First-principles data

Calculations on orthorhombic Cs₂PbBi [Pbcm] with r2SCAN+rVV10 yield a N_6s(EF) of Pb in states/(eV·Pb atom) of 0.038, a N_6p(EF) of Pb in states/(eV·Pb atom) of 0.33, a N_6s(EF) of Bi in states/(eV·Bi atom) of 0.003 and a N_6p(EF) of Bi in states/(eV·Bi atom) of 0.097.

With r2SCAN, we obtain for rhombohedral Y₂FeIr₃ [R3̄m] a N_4d(EF) of Y in states/(eV·Y atom) of 0.30, a N_3d(EF) of Fe in states/(eV·Fe atom) of 0.59 and a N_5d(EF) of Ir in states/(eV·Ir atom) of 0.44.

Calculations on orthorhombic Sn₅PTe₄ [Imm2] with r2SCAN+rVV10 yield a N_5s(EF) of Sn in states/(eV·Sn atom) of 0.17, a N_5p(EF) of Sn in states/(eV·Sn atom) of 0.17, a N_3p(EF) of P in states/(eV·P atom) of 0.45, a N_5s(EF) of Te in states/(eV·Te atom) of 0.019 and a N_5p(EF) of Te in states/(eV·Te atom) of 0.33.

With r2SCAN, we obtain for orthorhombic Ti₄InBi [Cmmm] a N_3d(EF) of Ti in states/(eV·Ti atom) of 0.99, a N_5s(EF) of In in states/(eV·In atom) of 0.030, a N_5p(EF) of In in states/(eV·In atom) of 0.20, a N_6s(EF) of Bi in states/(eV·Bi atom) of 0.038 and a N_6p(EF) of Bi in states/(eV·Bi atom) of 0.096.

With r2SCAN, we obtain for orthorhombic Y₃Mg₂Au₃Zn [Amm2] a N_4d(EF) of Y in states/(eV·Y atom) of 1.16, a N_5d(EF) of Au in states/(eV·Au atom) of 0.063 and a N_3d(EF) of Zn in states/(eV·Zn atom) of 0.006.

With r2SCAN, we obtain for tetragonal Ti₃CrRu₄ [P4/mmm] a N_3d(EF) of Ti in states/(eV·Ti atom) of 0.22, a N_3d(EF) of Cr in states/(eV·Cr atom) of 0.68 and a N_4d(EF) of Ru in states/(eV·Ru atom) of 0.19.

With r2SCAN, we obtain for hexagonal LaMg₇ [P6̄m2] a N_5d(EF) of La in states/(eV·La atom) of 2.13 and a N_4f(EF) of La in states/(eV·La atom) of 0.12.

With r2SCAN+U, we obtain for monoclinic Tl₅Ce₂F₁₂ [C2/m] a N_6s(EF) of Tl in states/(eV·Tl atom) of 0.00, a N_6p(EF) of Tl in states/(eV·Tl atom) of 0.001, a N_5d(EF) of Ce in states/(eV·Ce atom) of 0.001, a N_4f(EF) of Ce in states/(eV·Ce atom) of 4.90 and a N_2p(EF) of F in states/(eV·F atom) of 0.014.

Calculations on tetragonal YFeRuB₂ [I4̄m2] with r2SCAN yield a N_4d(EF) of Y in states/(eV·Y atom) of 0.42, a N_3d(EF) of Fe in states/(eV·Fe atom) of 0.84, a N_4d(EF) of Ru in states/(eV·Ru atom) of 0.54 and a N_2p(EF) of B in states/(eV·B atom) of 0.21.

With r2SCAN, we obtain for orthorhombic Y₃In₃Al₂ [Cmcm] a N_4d(EF) of Y in states/(eV·Y atom) of 1.19, a N_5s(EF) of In in states/(eV·In atom) of 0.032, a N_5p(EF) of In in states/(eV·In atom) of 0.31 and a N_3p(EF) of Al in states/(eV·Al atom) of 0.25.

With r2SCAN, we obtain for Ac2IrHg [R-3m] a N_6d(EF) of Ac in states/(eV·Ac atom) of 0.87, a N_5f(EF) of Ac in states/(eV·Ac atom) of 0.16, a N_5d(EF) of Ir in states/(eV·Ir atom) of 0.19 and a N_5d(EF) of Hg in states/(eV·Hg atom) of 0.010.

Calculations on tetragonal Y₂Pd₅Ge₂ [P4/mmm] with r2SCAN yield a N_4d(EF) of Y in states/(eV·Y atom) of 0.38, a N_4d(EF) of Pd in states/(eV·Pd atom) of 0.20, a N_4s(EF) of Ge in states/(eV·Ge atom) of 0.013 and a N_4p(EF) of Ge in states/(eV·Ge atom) of 0.40.